compound; space group; system; functional; remark; result
GaKH; C2/m, #12; Ba at the K position (Ba_K), substituted fraction x = 1/24; r2SCAN; doubtful; substitution energy -0.47 eV
BiAu; -; (001)-cut slab, thickness ~12 Å, Ag replacing the outermost Au atoms; HSE12s+SOC; -; density of states within about 0.2 eV of the Fermi level 0.378 states/eV per atom
CuIrMo6; Pm-3, #200; neutral Mo antisite on the Ir site (Mo_Ir), vs. pure elements, 32 atoms/cell; optB86b-vdW; doubtful: it includes the strain energy of another functional's geometry; defect formation energy 0.93 eV
Nb2Hf2CN3; P4/mmm, #123; Mo at the Hf position (Mo_Hf) (next to 6 N), substituted fraction x = 1/8; r2SCAN; -; density of states within about 0.4 eV of the Fermi level 0.339 states/eV per atom
Mo3Nb; R-3m, #166; (0001) surface, thickness t = 3.7 Å; r2SCAN; -; "mean distance to the nearest neighbour 2.461 Å; distance between the film's outermost nuclei 2.340 Å; shortest distance between two atoms 2.340 Å"
Ni3W; Pm-3n, #223; Pt at the Ni position (Pt_Ni), 16.7% Pt-doped; PBEsol; -; density of states within about 0.4 eV of the Fermi level 0.399 states/eV per atom
V3PO7; R3m, #160; (11-20) surface, thickness t = 12.0 Å; r2SCAN+D3(BJ)-ATM; -; largest spin moment on one atom 1.654 μB
cadmium diarsenide; P2_1/c, #14; -; PBEsol; -; volume 27.2 Å³ per atom
Ni4BaO8; R-3m, #166; -; r2SCAN; -; largest spin moment on one atom 1.649 μB
Ti2Rh; I4/mmm; In substituting for Rh, 5.56% In; PBEsol; -; density of states within about 0.4 eV of the Fermi level 0.644 states/eV per atom
scandium(III) telluride; C2/m, #12; neutral Te self-interstitial (Te_i), Te-rich case, periodic cell with 30 atoms; HSE06; doubtful: it includes the strain energy of another functional's geometry; defect formation energy 1.78 eV
TiCu3Al2; P63/mmc; -; LDA; -; density of states within about 0.4 eV of the Fermi level 0.471 states/eV per atom